Compound & System & Functional & Shortest N-Mo bond length between adsorbate and surface [Å] \\
\hline
N2 on the 0.5 ML threefold-O (2×1) precovered Mo(110) surface & non-dissociative adsorption, θ = 0.89 nm⁻² & rev-vdW-DF2 & 2.14 \\